{"formula": "Gd2O8SiW", "sg": "#82", "xc": "DFT-PBEsol", "ρ [g cm⁻³]": 7.634, "nearest-neighbor distance averaged over all atoms [Å]": 1.835, "a-axis lattice constant [Å]": 5.078, "unit-cell edge length c [Å]": 11.04, "average W-site bond length (4 nearest neighbors) [Å]": 1.803}
{"formula": "trigonal Se", "sg": "#154", "xc": "DFT-PBEsol", "ρ [g cm⁻³]": 5.472, "nearest-neighbor distance averaged over all atoms [Å]": 2.442, "a-axis lattice constant [Å]": 4.025, "unit-cell edge length c [Å]": 5.125, "average Se-site bond length (2 nearest neighbors) [Å]": 2.442, "observed": "density 4.809 g/cm³ (gray, 298 K), a = 4.364 Å (300 K)"}
{"formula": "A15 Ta3Si", "sg": "Pm-3n", "xc": "DFT-PBEsol", "ρ [g cm⁻³]": 14.54, "nearest-neighbor distance averaged over all atoms [Å]": 2.611, "a-axis lattice constant [Å]": 5.071, "average Ta-site bond length (14 nearest neighbors) [Å]": 2.947, "observed": "Ta3Si (PTi3 type, P42/n): density 14.11 g/cm³"}
{"formula": "F2Ge", "sg": "#62", "xc": "DFT-PBE", "remark": "doubtful", "ρ [g cm⁻³]": 3.471, "a-axis lattice constant [Å]": 6.885, "unit-cell edge length c [Å]": 8.776, "average Ge-site bond length (7 nearest neighbors) [Å]": 2.554, "observed": "F2Ge (orthorhombic, P212121): density 3.64 g/cm³ (298 K)"}